Calculated properties

Q: What does derived from displacements and Berry phases for the dielectric response (r²SCAN) give for Sr2Ru2O7 in Cmc21?
A: The average frequency of the IR-active modes is 64 cm^-1.

Task: estimate the derived from displacements and Berry phases for the dielectric response (r²SCAN+U) result for orthorhombic CaVO3.
Answer: average frequency of the IR-active modes 192 cm^-1

Task: estimate the derived from displacements and Berry phases for the dielectric response (r²SCAN+U) result for CaCoTi2O6 in P42/nmc.
Answer: average frequency of the IR-active modes 113 cm^-1

Q: What does derived from displacements and Berry phases for the dielectric response (r²SCAN) give for TiNbVO6 in P21?
A: The average frequency of the IR-active modes is 115 cm^-1.

Task: estimate the derived from displacements and Berry phases for the dielectric response (r²SCAN+U) result for Gd2CuTiO6 in P21/c.
Answer: average frequency of the IR-active modes 33 cm^-1

Q: What does derived from displacements and Berry phases for the dielectric response (r²SCAN) give for BaSr3Mn4O12 in R-3m?
A: The average frequency of the IR-active modes is 104 cm^-1.

Task: estimate the derived from displacements and Berry phases for the dielectric response (r²SCAN+U) result for SmFeO3 in R3c.
Answer: average frequency of the IR-active modes 146 cm^-1

Task: estimate the derived from displacements and Berry phases for the dielectric response (r²SCAN+U) result for LaGdCuTiO6 in P1.
Answer: average frequency of the IR-active modes 113 cm^-1

Q: What does derived from displacements and Berry phases for the dielectric response (r²SCAN) give for RbGdTi2O6 in Cmc21?
A: The average frequency of the IR-active modes is 191 cm^-1.

Q: What does derived from displacements and Berry phases for the dielectric response (r²SCAN) give for Gd3NbO7 in Ama2?
A: The average frequency of the IR-active modes is 118 cm^-1.

Q: What does derived from displacements and Berry phases for the dielectric response (r²SCAN) give for SrRu2O6 in P-31m?
A: The average frequency of the IR-active modes is 220 cm^-1.

Q: What does derived from displacements and Berry phases for the dielectric response (r²SCAN+U) give for MnV5O12 in P2/c?
A: The average frequency of the IR-active modes is 243 cm^-1.

Q: What does derived from displacements and Berry phases for the dielectric response (r²SCAN) give for Ti2Ta3V3O16 in P1?
A: The average frequency of the IR-active modes is 124 cm^-1.